Simulation summary

| Compound | Symmetry | System | Functional | Remark | Result |
|---|---|---|---|---|---|
| surface decomposition of CH2NH2* to CHNH2* + H* on the Al termination of Al3Ta(110) | - | - | optB88-vdW//rev-vdW-DF2 | not checked against measurements | energy of reaction with all species adsorbed separately 1.07 eV |
| indium phosphide (InP) | - | Fe interstitial (Fe_{i}) | DD-RSH-CAM | - | r_min(Fe–P), charge state q = +2 2.50 angstrom; r_min(Fe–P), charge state q = +1 2.45 angstrom |
| reaction Ru(PhEt)(chd)* → Ru(cyclo[C(CHCH3)CHCHCHCHCH])(chd)* + H* on Ru(0001) precovered with 7.5 O per nm² | - | 1.59 nm² cell, PhEt: ethylbenzene, chd: 1,3-cyclohexadiene | harmonic transition-state theory on rev-vdW-DF2 | this method missed its lab check on clean surfaces' barriers; any barrier to entering the layer is left out; may be too fast, as any rise to the separated fragments isn't counted | log10 of the probability of reaction per impinging gas molecule at 300 °C, provided the layer does not block it 0.0 |
| low-density amorphous structure of InGaZnO4 at 5.53 grams per cubic centimetre | - | H atom (neighbours Ga at 1.55 Å (which has 3 O); nearest O at 2.73 and 2.74 Å) at an O vacancy holding one H (charge 0; as H on metal; the missing O was bonded to 2 In and 1 Ga; nearest metals Ga at 1.7 Å, In at 2.6 Å, Ga at 2.9 Å, Zn at 3.2 Å and Ga at 3.5 Å) | HSE06 on r2SCAN geometries | a learned potential made the glass; it may ionize in a larger cell; this form is never the stable one in HSE06 | atomic s spin population ρ_s in the PAW sphere 0.003 electrons |
| molybdenum (Mo) | Im-3m, no. 229 | interstitial B at the 1/2⟨111⟩ 71° mixed dislocation, 1/2⟨111⟩(110) slip system, dislocation line along ⟨111⟩, one defect every 8.1 Å along the dislocation | PBEsol | - | nearest-neighbor distance of B at the dislocation core 2.15 angstrom; q_Löwdin(B) at the dislocation core -0.88 e; lowest-energy site to core center distance 1.5 angstrom; excess Voronoi cell volume at its preferred segregation site in the solute-free core 6.3 % |
| silicon (Si) | - | As–As defect pair (AsSi–AsSi), lowest-energy structure taken separately for each charge | DD-r2SCAN | the pair may not be bound | defect relaxation volume in charge state +2 at E_F = E_VBM 5.6 Å3; relaxation volume at charge +2, Fermi level at the bottom of the conduction band 0.1 Å3; slope of defect formation energy vs. (001) biaxial tensile strain, charge state +2, Fermi level at VBM -43 meV/%; strain coefficient of the formation energy for uniaxial stress along [110], tension positive, charge state q = +2, E_F = VBM -20 meV/% |
| Co substituting for Si at the asymmetric 61.9° grain boundary (1 -5 5)/(-7 -1 1) (Σ17) in fluorite CoSi2 | - | areal antisite concentration of 1.98 nm⁻², lowest-energy geometry obtained | PBEsol + Landauer transport | the same calculation in r2SCAN missed its lab check on pure metals' clean boundaries; may depend on the cell's size; without spin, though a magnetic state lies lower; may not be converged | RA 2.85 fΩ m²; average reflection probability R for electrons incident from the (1 -5 5) grain 69.7 %; average reflection probability R for electrons incident from the (-7 -1 1) grain 69.5 %; G/A (Landauer) 0.2443 ×10¹⁵ S/m² |
| NH2/NH-terminated β-Si3N4(0001) with 6.0 NH2 nm⁻² and 6.0 NH nm⁻² | - | F atom (bonded to Ta; accepting an H bond from N; one of 5 alike) of intact adsorbed TaF5, surface coverage 0.67 nm⁻² | r2SCAN ΔSCF on r2SCAN+rVV10 geometries | not checked against measurements | shift in fluorine 1s binding energy from that of fluorine bonded to tantalum at a distance of 1.88 Å in TaF5 vapour -2.93 eV; initial-state part of the F 1s shift (relative to F bonded to Ta in gaseous TaF5, 1.88 Å from its heavy neighbour) -1.67 eV; final-state (screening) part of the F 1s shift (relative to F bonded to Ta in gaseous TaF5, 1.88 Å from its heavy neighbour) -1.26 eV |